Calculated properties

Crystal & Case & Functional & Remark & Hf 4f7/2 XPS binding energy referred to the vacuum level of the surface before adsorption and calibrated to a single measured peak [eV] \\
\hline
bare m-HfO$_2$(001) surface & surface Hf atom (bonded to 6 O, and to C of the adsorbate; 0.8 Å below the adsorbate-free surface's top heavy atom) beside reacted AlMe3 (split into C2H6Al (on Hf and O) and CH3 (on Hf)), coverage 0.95 per nm² & HSE06 ΔSCF on r2SCAN+rVV10 geometries & its lab check passed, but had no case like this; the surface is metastable, as it has a lower form; its calibration, in a metal, may not carry over; other products may be lower; less sure for a transition metal in a compound & 22.17 \\